crystal, case, functional, remark, energy to desorb the etch product [eV]
"Y2O3 (bixbyite), (111) surface, no adsorbates", "reaction Y(CH3COO)3* + 3 H* (on O) → Y vacancy holding 3 H + Y(CH3COO)3(g) at a top Y atom (originally bonded to 5 O), 1.94 nm^2 surface supercell", RPBE//r2SCAN+rVV10, not checked against measurements; a state may be metastable, 3.16